When Y3AlO6 [Cmc21] is calculated with diffusion Monte Carlo on cohesion (with LDA's fixed nodes), the atomisation energy per atom calculated with diffusion QMC is 7.185 eV/atom.
When BaSr4O5 [R-3m] is calculated with diffusion Monte Carlo on cohesion (with LDA's fixed nodes), the atomisation energy per atom calculated with diffusion QMC is 5.12 eV/atom.
When P4N4F8 [P21/c] is calculated with diffusion Monte Carlo on cohesion (with LDA's fixed nodes), the atomisation energy per atom calculated with diffusion QMC is 4.38 eV/atom.
When SrCaAl4O8 [Imm2] is calculated with diffusion Monte Carlo on cohesion (with LDA's fixed nodes), the atomisation energy per atom calculated with diffusion QMC is 6.25 eV/atom.
We ran diffusion Monte Carlo on cohesion (with LDA's fixed nodes) on SrBe3O4 [P-62c] and found that its atomisation energy per atom calculated with diffusion QMC is 5.946 eV/atom.
We ran diffusion Monte Carlo on cohesion (with LDA's fixed nodes) on Cs3YF6 [I4/mmm] and found that its atomisation energy per atom calculated with diffusion QMC is 4.708 eV/atom.
When ScB3O6 [Ibam] is calculated with diffusion Monte Carlo on cohesion (with LDA's fixed nodes), the atomisation energy per atom calculated with diffusion QMC is 6.75 eV/atom.
We ran diffusion Monte Carlo on cohesion (with LDA's fixed nodes) on NaMgAs [P4/nmm] and found that its atomisation energy per atom calculated with diffusion QMC is 2.61 eV/atom.
We ran diffusion Monte Carlo on cohesion (with LDA's fixed nodes) on SiTe2 [P21/c] and found that its atomisation energy per atom calculated with diffusion QMC is 3.287 eV/atom.
As measured, Cs2Se (phase not stated) has a cohesive energy of 2.85 eV per atom (heats of formation). When anticotunnite Cs2Se is calculated with diffusion Monte Carlo on cohesion (with LDA's fixed nodes), the atomisation energy per atom calculated with diffusion QMC is 2.69 eV/atom.
We ran diffusion Monte Carlo on cohesion (with LDA's fixed nodes) on ScAlCO [P63mc] and found that its atomisation energy per atom calculated with diffusion QMC is 6.42 eV/atom.
When Al4SiO8 [C2/m] is calculated with diffusion Monte Carlo on cohesion (with LDA's fixed nodes), the atomisation energy per atom calculated with diffusion QMC is 6.44 eV/atom.
We ran diffusion Monte Carlo on cohesion (with LDA's fixed nodes) on two-layer pseudowollastonite (CaSiO3) [C2/c] and found that its atomisation energy per atom calculated with diffusion QMC is 6.29 eV/atom.
Experiment gives Sc2S3 (Fddd) a cohesive energy of 5.71 eV per atom (heats of formation). We ran diffusion Monte Carlo on cohesion (with LDA's fixed nodes) on Sc2S3 [Fddd] and found that its atomisation energy per atom calculated with diffusion QMC is 5.46 eV/atom.
We ran diffusion Monte Carlo on cohesion (with LDA's fixed nodes) on BaSr2O3 [P-3m1] and found that its atomisation energy per atom calculated with diffusion QMC is 5.14 eV/atom.
In the lab, Sb2Te3 (R-3m) shows a cohesive energy of 2.53 eV per atom (heats of formation). When Sb2Te3 [Pnma] is calculated with diffusion Monte Carlo on cohesion (with LDA's fixed nodes), the atomisation energy per atom calculated with diffusion QMC is 2.562 eV/atom.
We ran diffusion Monte Carlo on cohesion (with LDA's fixed nodes) on NaSi2N3 [Cmc21] and found that its atomisation energy per atom calculated with diffusion QMC is 5.39 eV/atom.
We ran diffusion Monte Carlo on cohesion (with LDA's fixed nodes) on SrAlSiN3 [Cc] and found that its atomisation energy per atom calculated with diffusion QMC is 5.546 eV/atom.
We ran diffusion Monte Carlo on cohesion (with LDA's fixed nodes) on Ba2PI [R-3m] and found that its atomisation energy per atom calculated with diffusion QMC is 3.89 eV/atom.
When CsSbO3 [R-3] is calculated with diffusion Monte Carlo on cohesion (with LDA's fixed nodes), the atomisation energy per atom calculated with diffusion QMC is 4.19 eV/atom.
We ran diffusion Monte Carlo on cohesion (with LDA's fixed nodes) on ordered MgTe0.2Se0.8 [Immm] and found that its atomisation energy per atom calculated with diffusion QMC is 3.46 eV/atom.
When Si2ON2 [Cmc21] is calculated with diffusion Monte Carlo on cohesion (with LDA's fixed nodes), the atomisation energy per atom calculated with diffusion QMC is 6.24 eV/atom.
We ran diffusion Monte Carlo on cohesion (with LDA's fixed nodes) on MgBeTe2 [I-42d] and found that its atomisation energy per atom calculated with diffusion QMC is 3.20 eV/atom.
We ran diffusion Monte Carlo on cohesion (with LDA's fixed nodes) on LiPF6 [R-3] and found that its atomisation energy per atom calculated with diffusion QMC is 4.30 eV/atom.